DFT results

Formula  Case  Functional  Result
reactant-side complex along the gas-phase abstraction path from MoO$_{2}$F$_{2}$ + CH$_{3}$ to MoO$_{2}$F + CH$_{3}$F  total electron spin 1/2  ωB97X-D3(BJ)  d(Mo–F) for the bond broken by the reaction 1.86 Å; molybdenum-fluorine bond order from Mayer analysis for the bond that the reaction breaks 0.80; r_C–F (bond formed during the reaction) 2.85 Å; MBO(C–F) for the bond formed during the reaction 0.00
gaseous MoF  -  PBE0-D3(BJ)  d(Mo-F), centre to ligand 1.891 Å; IAO charge on the central Mo 0.57 e; Bader charge of the central Mo atom 0.70 e
gas-phase formation of MoO$_{2}$(C$_{2}$H$_{5}$)F and Zn(C$_{2}$H$_{5}$)F from MoO$_{2}$F$_{2}$ and Zn(C$_{2}$H$_{5}$)$_{2}$ via ligand exchange  -  ωB97X-D3(BJ)  length of the first reactant's molybdenum–fluorine bond undergoing reaction 1.84 Å; Mo–F Mayer bond order in the first reactant (reacting bond) 0.82; Hirshfeld charge q_Mo in reactant 1 1.10 e; bond distance d(Zn–C) (reactant 2, reacting bond) 1.96 Å; MBO of the reacting Zn–C bond in reactant 2 0.97; Hirshfeld charge on Zn in the second reactant 0.48 e
exit-channel complex of the gas-phase MoOF$_{4}$ + Al(CH$_{3}$)$_{2}$Cl → MoOClF$_{3}$ + Al(CH$_{3}$)$_{2}$F ligand exchange  2S+1 = 1  ωB97X-V  d(Mo–F) for the bond broken by the reaction 2.21 Å; molybdenum-fluorine bond order from Mayer analysis for the bond that the reaction breaks 0.32; d(Al–Cl) for the bond broken by the reaction 3.68 Å; aluminum-chlorine bond order from Mayer analysis for the bond that the reaction breaks 0.00; r_Mo–Cl (bond formed during the reaction) 2.26 Å; MBO(Mo–Cl) for the bond formed during the reaction 1.20